DFT results

According to HSE06 hybrid DFT, Tl₆RuO₆ (#148) has a theoretical spin-resolved band gap (one channel) of 1.48 eV.
At the r2SCAN+rVV10 level, C13H11N3O (P-1) shows a formation enthalpy of -0.07 eV/atom.
At the r2SCAN meta-GGA level, Ti₇MoN₈ (#225) shows a plasma frequency ωp of 5.00 eV, an rms band velocity at the Fermi level of 4.62 ×10⁵ m/s and a product of electrical resistivity ρ and carrier mean free path λ of 9.54 ×10⁻¹⁶ Ω m².
According to r2SCAN meta-GGA, CuSnVS4 (Imma) has a compression modulus of 86 GPa.
At the r2SCAN meta-GGA level, LaRh₂Al₁₀ (#63) shows a L* (CIELAB colour) of 83, an a* coordinate in CIELAB color space of 0.00, a CIELAB b* of 2 and a CIELAB chroma C* of 2.
According to r2SCAN meta-GGA, BaB₄S₇ (#31) has an elastic modulus c11 of 121 GPa, an elastic modulus c12 of 44.7 GPa, an elastic modulus c13 of 31.9 GPa, an elastic modulus c22 of 152 GPa, an elastic modulus c23 of 21.7 GPa and an elastic modulus c33 of 159 GPa.
At the HSE06 hybrid DFT level, MgCdSe₂ (#115) shows a theoretical energy gap of 2.49 eV.
According to r2SCAN+rVV10, PtAsTe₄ (#12) has a mean Bader atomic volume of platinum of 21.2 Å^3, a mean Bader atomic volume of arsenic of 20.4 Å^3 and a mean Bader atomic volume of tellurium of 28.8 Å^3.
At the r2SCAN+rVV10 level, C₁₃H₅F₅O₂ (#4) shows an elastic modulus c46 of -0.3 GPa.
According to r2SCAN meta-GGA, ScCuAu₄Al₂ (#166) has a formation enthalpy of -0.46 eV/atom.
At the r2SCAN meta-GGA level, Fr₂LiScF₆ (#225) shows a theoretical energy gap of 7.18 eV.
At the r2SCAN+rVV10 level, CaIn₂As₂ (#166) shows an elastic modulus c11 of 109 GPa, an elastic modulus c12 of 26.9 GPa, an elastic modulus c13 of 31.2 GPa, an elastic modulus c33 of 100 GPa, an elastic modulus c44 of 30.8 GPa and an elastic modulus c14 of 11.0 GPa.
According to r2SCAN meta-GGA, Sc7Ir2Te2 (Imm2) has an absorption cross section per particle volume (C_abs/V) for a small sphere immersed in water, 400 to 700 nm of 15 μm²/μm³ and an absorption cross section per particle volume (C_abs/V) for a small sphere immersed in water, 700 to 1350 nm of 6.6 μm²/μm³.
According to r2SCAN meta-GGA, Hf₂AgN (#63) has an absorption cross section per particle volume (C_abs/V) for a small sphere immersed in water, 400 to 700 nm of 18 μm²/μm³ and an absorption cross section per particle volume (C_abs/V) for a small sphere immersed in water, 700 to 1350 nm of 4.7 μm²/μm³.
According to r2SCAN meta-GGA, hexagonal ZrO (P-62m) has an electric field gradient Vzz at O of -1.28 ×10²¹ V/m², an oxygen electric field gradient (EFG) asymmetry parameter of 0.07, an absolute value of eQV_zz/h at the oxygen nucleus of 0.790 MHz and a maximum oxygen nuclear quadrupole resonance (NQR) frequency of 0.237 MHz.
According to r2SCAN+U shifted to the HSE06 gap, BiFe₂GaO₆ (#15) has a long-wavelength limit of the optical refractive index n∞ of 2.13, an electronic part of the relative permittivity (εel) of 4.52, a refractive index at 589 nm of 2.21, an optical anisotropy Δn in the long-wavelength limit of 0.130, a birefringence (λ = 589 nm) of 0.133 and a V-number of 17.
At the r2SCAN shifted to the HSE06 gap level, Sc₇BCl₁₂ (#146) shows a long-wavelength limit of the optical refractive index n∞ of 2.99, an electronic part of the relative permittivity (εel) of 8.95, a refractive index at 589 nm of 2.52, an optical anisotropy Δn in the long-wavelength limit of 0.414, a birefringence (λ = 589 nm) of 1.039 and an E_onset (direct absorption, α = 1/μm) of 0.98 eV.
At the HSE06 hybrid DFT level, CsRbBi (R3m) shows a theoretical energy gap of 0.42 eV.
At the r2SCAN meta-GGA level, LaAgAuGe₂ (#119) shows a plasma frequency ωp of 4.46 eV, an rms band velocity at the Fermi level of 7.78 ×10⁵ m/s and a product of electrical resistivity ρ and carrier mean free path λ of 19.9 ×10⁻¹⁶ Ω m².
According to r2SCAN+rVV10, YAuGeTe₃ (#11) has a tellurium 5s occupation number per atom of 1.8, an occupied Te 5s band centre relative to the VBM of -11.14 eV, a tellurium 5p occupation number per atom of 4.4 and an occupied Te 5p band centre relative to the VBM of -2.57 eV.
At the r2SCAN meta-GGA level, Sr₂IrN₂ (#139) shows an Ir-projected spin moment magnitude from a calculation with spin-orbit coupling of 0.20 μ_B.
According to r2SCAN+rVV10, RbNa₂Ge₂Br₇ (#44) has an absolute value of eQV_zz/h at the sodium nucleus of 1.01 MHz, a maximum sodium nuclear quadrupole resonance (NQR) frequency of 0.577 MHz, an electric field gradient Vzz at Ge of -4.76 ×10²¹ V/m², a germanium electric field gradient (EFG) asymmetry parameter of 0.32, an absolute value of eQV_zz/h at the germanium nucleus of 22.5 MHz and a maximum germanium nuclear quadrupole resonance (NQR) frequency of 3.72 MHz.
At the r2SCAN+rVV10 level, FeTiTe₃ (#11) shows a magnetic moment of 0.00 μB/atom.
At the HSE06 hybrid DFT level, C₂₄H₁₈N₁₀O₁₀ (#2) shows a theoretical Eg^dir of 3.20 eV and a bandgap calculated with spin–orbit coupling (SOC) of 3.18 eV.